Within harmonic transition-state theory on optB88-vdW//rev-vdW-DF2, the dissociation of adsorbed Al(CH3)3 into adsorbed Al(CH3)2 and CH3 on the Al/Sc-terminated Al3Sc(111) surface bearing 5.2 I atoms per nm² (surface cell area 1.16 nm²) (remark: the same calculation in rev-vdW-DF2 missed its lab check on clean surfaces' barriers; the layer rearranges into a higher form than its reference, and a lower one may exist) is found to have a log10(kf/s⁻¹) at 200 °C of 4.7, a log10(kf/s⁻¹) at 300 °C of 5.7, a log10(kf/s⁻¹) at 400 °C of 6.5, a log10 of the reverse rate coefficient in s⁻¹ per surface site at 300 °C, for unit coverages of the reacting species of 6.3 and a log10 of the probability of reaction per impinging gas molecule at 300 °C, provided the layer does not block it of -6.2. Within harmonic transition-state theory on optB88-vdW//rev-vdW-DF2, the reaction Hf(NH3)CpCl* → Hf(HCl)(NH2)(Cp)* on Hf/N-terminated HfN(100) (remark: the same calculation in rev-vdW-DF2 missed its lab check on barriers; only an estimate, as no saddle converged; a reactant or product has no intact minimum) is found to have a log10(kf/s⁻¹) at 200 °C of -3.7, a log10(kf/s⁻¹) at 300 °C of -0.5 and a log10(kf/s⁻¹) at 400 °C of 1.8. the reaction Al(CH3CH(CH2)CH3)2* + Ni(tmeda)Cl2* → Al(CH3CH(CH2)CH3)2Cl* + Ni(tmeda)Cl* on Al-terminated NiAl(100) (tmeda: tetramethylethylenediamine) was studied in harmonic transition-state theory on RPBE//rev-vdW-DF2 (remark: the saddle has no imaginary mode on a rigid slab; the barrier may be far too high, as the path may not begin at the reactant's lowest pose), where its log10 of the forward rate constant in s⁻¹ at 200 °C, per site at unit coverages equals 6.8, its log10 of the forward rate constant in s⁻¹ at 300 °C, per site at unit coverages equals 8.1, its log10 of the forward rate constant in s⁻¹ at 400 °C, per site at unit coverages equals 9.0 and its log10 of the reverse rate coefficient in s⁻¹ per surface site at 300 °C, for unit coverages of the reacting species equals 7.5. the reaction chd* → cyclo[CH2CHCHCHCHCH]* + H* on Mo(110) precovered with 1.7 PhEt per nm² (1.75 nm² cell, PhEt: ethylbenzene, chd: 1,3-cyclohexadiene) was studied in harmonic transition-state theory on RPBE//rev-vdW-DF2 (remark: the layer rearranges into a higher form than its reference, and a lower one may exist; the search may have missed a lower arrangement of the layer; may be too fast, as any rise to the separated fragments isn't counted), where its log10(kf/s⁻¹) at 200 °C equals 10.5, its log10(kf/s⁻¹) at 300 °C equals 11.0 and its log10(kf/s⁻¹) at 400 °C equals 11.4.